First-principles data

RPBE gives SnGeSi2O8 (Pm) (remark: doubtful: it includes the strain energy of another functional's geometry) an energy relative to the composition-weighted average of GeSiO4 and SnSiO4 in their Pmn21 forms of 16.72 meV per atom.